Computed values

F2 adsorbed on the fluorinated m-HfO2(-111) surface with a surface F density of 18.3 nm⁻², intact molecule, surface coverage 0.76 nm^-2 by r2SCAN+rVV10 (remark: the surface is metastable, as it has a lower form; at best metastable, as a reacted form is lower in r2SCAN+rVV10) => closest-contact distance between adsorbate F and surface Hf atoms not bonded to each other 3.29 angstrom, largest change in F–F bond distance upon adsorption 0.005 angstrom
CO2/Pt(111), clean surface, intact molecule, surface coverage 0.94 nm^-2 by vdW-DF2 (remark: the same calculation in r2SCAN+rVV10 missed its lab check) => ΔE_ads (negative means binding) -0.18 eV
diamond cubic Si [Fd-3m], As on Si's site next to As on Si's site, in its lowest form at each charge by DD-r2SCAN (remark: the pair may not be bound) => lowest principal elastic dipole moment at charge +2 and E_F = E_v (positive sign: defect expands the lattice) 3.3 eV, middle eigenvalue of the elastic dipole tensor, charge state +2, E_F at the valence band maximum (positive for lattice expansion) 3.3 eV, largest elastic dipole eigenvalue at charge +2, Fermi energy at the valence-band maximum (positive if the lattice expands) 3.6 eV
substitutional N at the O site in low-density amorphous InGaZnO4 (ρ = 5.24 g/cm³), O site originally coordinated by two Zn (2.02, 2.04 Å) and two In (2.22, 2.23 Å), Fermi level at the CBM, relative to ½N2 and ½O2 by DD-PBE0 (remark: a learned potential made the glass; not checked against measurements, and a related check on crystals missed; one site in one model; includes a lasting rearrangement of the glass) => formation energy in charge state +1 6.39 eV
polar orthorhombic (Pca21) ZrO2 with Tm on 18.8% of the cation sites and compensating vacancies on 4.69% of the O sites, 0 GPa, Zr26Tm6O61 quasirandom supercell, single configuration by r2SCAN+rVV10 (remark: the polar phase is strongly distorted) => average Bader charge per Tm atom 2.21 e, average Bader charge per Zr atom 2.68 e, average Bader charge per O atom -1.36 e
alpha-cristobalite SiO2 (101) surface, single silanol coverage 4.9 /nm², reaction O-H* + SiH3(NSi2H6) → O-SiH3* + disilazane (first ligand exchange), surface cell area 1.63 nm² by ωB97M-V//r2SCAN+rVV10 (remark: r2SCAN+rVV10 missed its lab check on barriers) => E_a (relative to the adsorbed state) 0.82 eV, apparent activation energy (TS relative to the separated reactants) 0.29 eV, reverse activation barrier measured from the adsorbed final state 1.27 eV, overall energy barrier including desorption (largest rise from any state to a later one) 0.82 eV
alpha-Al2O3 [R-3c], Ge–C complex (Ge_Al–C_Al), charge +2, atom: C with 3 O at 1.30 Å, part of the defect by r2SCAN ΔSCF (remark: such values missed their lab check) => initial-state contribution to the C 1s core-level shift relative to substitutional C on the Al site in charge state +1 0.28 eV
one potassium atom on free-standing monolayer 1H-MoS2 with oxygen in place of one sulfur of the upper face by RPBE on r2SCAN+rVV10 geometries (remark: the same calculation in r2SCAN+rVV10 missed its lab check) => adsorption energy at the most stable site, relative to the isolated atom (positive = bound) 1.60 eV, energy at the penetration transition state, referenced to the free atom 8.82 eV, energy at the most stable site relative to an adatom on the pristine sheet -0.38 eV, transition-state energy for passing through the sheet, relative to an adatom on the pristine sheet 10.04 eV
gas-phase reaction MoOF4 + Si(OOH)(OSiH3)3 → MoO(OOSi(OSiH3)3)F3 + HF, second reactant: a molecular model of a hydroperoxide; surface modeled: silica by ωB97M-V//ωB97X-D3(BJ) (remark: not checked against measurements; the new group bends back onto the metal, which a surface may not allow) => 298 K reaction enthalpy 5.7 kJ/mol, Gibbs free energy of the products relative to the reactants at 100 °C and 1 bar 29.0 kJ/mol, Gibbs free energy of the products relative to the reactants at 200 °C and 1 bar 35.0 kJ/mol, Gibbs free energy of the products relative to the reactants at 300 °C and 1 bar 40.9 kJ/mol, Gibbs free energy of the products relative to the reactants at 400 °C and 1 bar 46.6 kJ/mol
methyl-terminated OSG (SiCOH) with Me/Si ≈ 0.67 (Si27C18O45H54 cell), reaction Si-CH3 + HBr → Si-Br + CH4 of one molecule with one Si-CH3 bond, scission of one 1.85 Å bond chosen for its low-energy product, with 3 O and 1 C around the attacked silicon and 3 H and 1 Si around the leaving carbon, whose other bonds lie 111°, 111° and 111° from it by PBE0-D3(BJ) on r2SCAN+rVV10 geometries (remark: barely checked against measurements; the glass is a bond-switching model; probably about 0.2 eV too low, to judge by coupled cluster on molecules) => E(TS) − E(free molecule) − E(empty glass) 1.59 eV, energy barrier relative to the most stable pre-reaction complex at the bond 1.69 eV
O-terminated TiN(111) with 1 ML O on the sites of the next N layer and H on 1/3 of the O atoms, butylphosphonic acid adsorbed, 0.93 nm² surface unit cell by optB88-vdW//r2SCAN+rVV10 (remark: not checked against measurements) => molecular adsorption energy (negative if bound) -1.61 eV
RuAl [Pm-3m], [010]-oriented step edge on the aluminum-terminated (100) face, single-height step on vicinal (301) with 8.9 Å wide terraces, no reconstruction, PBEsol lowest-energy edge at midpoint chemical potentials, minimum coordination number 6 at Al, 0.5 extra Al atoms per repeat unit with respect to the bulk and terraces by r2SCAN+rVV10 on rescaled PBEsol geometries (remark: such dipoles came out smaller than the few measured ones) => electric dipole moment of one repeat length of step (positive for work function change ΔΦ < 0) -0.486 D
ferroelectric Pca2_1 Hf0.5Zr0.5O2(001) film sandwiched between V-terminated VN(111) electrodes under short-circuit conditions, 8-cation-layer ordered-alloy film, NaCl-type VN coherently strained to it, single domain, atomically abrupt interfaces, cubic fluorite as the polarization reference by r2SCAN+rVV10 (remark: the same calculation in HSE06 missed its lab check) => electron injection barrier at the electrode from which the polarization points away 1.26 eV, electron Schottky barrier height with polarization pointing toward the interface 1.57 eV, hole Schottky barrier height with polarization pointing away from the interface 3.36 eV, φ_Bp at the interface where P points from the film into the electrode 3.04 eV
isolated neutral He–Cd atom pair, energies in the center-of-mass system, collision at zero impact parameter, lowest state found by scalar-relativistic Hartree-Fock (remark: not checked against measurements) => distance of closest approach at 1 eV 2.010 angstrom, distance of closest approach at 3 eV 1.580 angstrom, distance of closest approach at 10 eV 1.212 angstrom, distance of closest approach at 30 eV 0.933 angstrom, distance of closest approach at 100 eV 0.650 angstrom, distance of closest approach at 300 eV 0.4486 angstrom
bare W(110) surface, ordered monolayer of the amine C18H39N (R-NH2 → RNH2*, R = octadecyl), coverage 3.54 molecules nm⁻², 1 per surface cell by optB88-vdW on rev-vdW-DF2 geometries (remark: not checked against measurements; noisy by about 0.05 eV) => work function of the bare surface 5.06 eV
the gas-phase dissociative ionization e⁻ + BOCl → BCl + O⁺ + 2 e⁻ by r2SCAN-D4//ωB97X-D3(BJ) (remark: not checked against measurements) => thermochemical threshold E_th(0 K) 22.08 eV
the reaction NH2NH* → NH2N* + H* on Mo(321) by non-spin-polarized r2SCAN+rVV10//rev-vdW-DF2 (remark: the same calculation in rev-vdW-DF2 missed its lab check; these minima needn't be the lowest) => forward energy barrier measured from the nearest reactant-side minimum along the reaction path 0.799 eV, E_a,rev from the local minimum directly following the TS 0.996 eV
amorphous Si3N4 with 4.3 NH2 and 4.3 NH per nm², carrying the product of Mo(CO)6 → Mo(CO)5* + CO, H2 adsorbed, 1.16 nm² cell by rev-vdW-DF2//r2SCAN+rVV10 (remark: not checked against measurements; one patch of a glass that a learned potential made; the slab has a lower form) => molecular adsorption energy (negative if bound) -0.10 eV
SiBr2I* → SiBr2* + I* on the Si-terminated tetragonal WSi2(112) surface by rev-vdW-DF2 => transition-state Si–I bond length for the bond being broken 3.03 angstrom, absolute value of the transition-state imaginary frequency, frozen slab 21 cm-1, net charge on the adsorbate at the saddle point (Bader partitioning) -0.49 e, zero-point energy contribution to the forward activation barrier -0.02 eV
NF3* on rutile TiO2(110) fluorinated with 5.2 on-top and 5.2 bridging F per nm², intact molecule, surface coverage 0.87 nm^-2 by r2SCAN+rVV10 (remark: the surface is metastable, as it has a lower form) => closest-contact distance between adsorbate F and surface Ti atoms not bonded to each other 3.68 angstrom, largest-magnitude change in F-N bond length on adsorption (signed) 0.004 angstrom
the reaction CoCl2* + Si* → CoCl* + SiCl* on Co(0001) by harmonic transition-state theory on r2SCAN+rVV10//rev-vdW-DF2 (remark: the same calculation in rev-vdW-DF2 missed its lab check on barriers; the saddle is only one stage's, and another may be higher; DFT didn't follow the whole path) => log10 of the forward rate constant in s⁻¹ at 200 °C, per site at unit coverages 12.1, log10 of the forward rate constant in s⁻¹ at 300 °C, per site at unit coverages 12.3, log10 of the forward rate constant in s⁻¹ at 400 °C, per site at unit coverages 12.4, log10(k_rev/s⁻¹) at 300 °C, per site at unit coverages 11.9
amorphous In-Ga-Zn-O (In:Ga:Zn = 2:1:2), O atom (bonded to 1 Ga and 3 Zn; 2.84 Å from the defect) at an O vacancy (charge +2; the missing O was bonded to 2 In and 1 Zn; nearest metals In at 2.3 Å, In at 2.4 Å, Zn at 2.8 Å, In at 2.8 Å and In at 3.1 Å) by r²SCAN (remark: such values missed their lab check; a learned potential made the glass) => ¹⁷O quadrupole coupling constant (C_Q) -2.77 MHz, EFG asymmetry parameter η 0.86
gas-phase reaction Al(CH3CH(CH2)CH3)F2 → AlHF2 + CH3C(CH2)CH3 by rev-vdW-DF2//PBE0-D3(BJ) (remark: not checked against measurements) => ΔH_298K of reaction 99.8 kJ/mol
hydrogen-free silicon oxycarbide glass with 9 atomic percent carbon (simulated as Si42C10O64), one HF molecule, site of lowest insertion energy in one supercell, nearest atom of the unperturbed glass 2.59 Å from its center, tightest contact H–O 1.68 Å, thermal motion neglected by r2SCAN+rVV10 (remark: the glass is a bond-switching model; for the intact gas, which may also react with the glass) => net Bader charge on the molecule -0.04 e, molecular bond length 0.954 angstrom, max. glass-atom displacement 0.06 angstrom, strain energy E_strain of the host glass 0.06 eV